Computed values

1. RuNiCu (P3m1), neutral V_Ni defect, cell size N_atoms = 27: r2SCAN+rVV10 mean density of states in a window of roughly ±0.4 eV centred on E_F 1.137 states/eV per atom
2. Ba3LaTi4O12 (P4/mmm), Cs_Ba defect (site 2 of 3), substitution level 1/6: r2SCAN+rVV10 (remark: doubtful: this method may have relaxed the cell to another structure than the given one) mean density of states in a window of roughly ±0.4 eV centred on E_F 0.160 states/eV per atom
3. BeZnS2 (Pmc21), (010) surface, 12.5 Å film: HSE06 hybrid DFT calculated band-gap energy 4.25 eV
4. Ge3Si2C(11-20) surface (P3m1), 9.3 Å thick film: HSE06 hybrid DFT (remark: doubtful: the gap is so narrow that the bands may be crossed or inverted) calculated band-gap energy 0.14 eV
5. K2Ca2PAs (P4mm), Ge substituting for As, 1 in 4: r2SCAN+rVV10 energy of substitution 2.66 eV
6. Sc2WBiO8 (Cmmm), neutral V_Sc defect, cell size N_atoms = 24: r2SCAN+SOC mean density of states in a window of roughly ±0.4 eV centred on E_F 0.458 states/eV per atom
7. TiTaCo2Al4 (Pmm2): HISS+SOC mean density of states in a window of roughly ±0.4 eV centred on E_F 0.219 states/eV per atom
8. CaBi(110) surface (P4/mmm), 7.9 Å thick film: r2SCAN meta-GGA (remark: doubtful) mean density of states in a window of roughly ±0.2 eV centred on E_F 0.855 states/eV per atom
9. 1T-VS2 (P-3m1): rVV10 mean density of states in a window of roughly ±0.4 eV centred on E_F 0.622 states/eV per atom, spin polarization around the Fermi energy 12.36 %, maximum local spin moment 0.596 μB
10. FrHO (Cmc21), neutral V_O defect, cell size N_atoms = 36: HISS calculated largest E_g near the Fermi energy 4.463 eV, calculated highest occupied to lowest unoccupied eigenvalue gap 4.463 eV
11. ScTi2N3 (Immm): PET-MAD-S 1.6 (machine-learned potential) lowest zone-center optical phonon frequency (negative if imaginary) 224.7 1/cm
12. CdI2-type CaI2 (P-3m1), nanosheet, N = 4 layers: HSE06+D3 VBM depth below vacuum 7.30 eV
13. SrCd2Ge2 (I4/mmm), Ga_Ge defect, substitution level 1/10: DFT-LDA mean density of states in a window of roughly ±0.4 eV centred on E_F 0.321 states/eV per atom
14. RbLi2AsCl6 (R-3): HSE06 hybrid DFT calculated band-gap energy 4.51 eV
15. TiV3(100) surface (P4/nmm), 8.9 Å thick film: r2SCAN+rVV10 specific surface energy 2.57 J/m^2
16. CuGa3Al2O8 (Imm2): HISS (remark: doubtful) calculated largest E_g near the Fermi energy 2.301 eV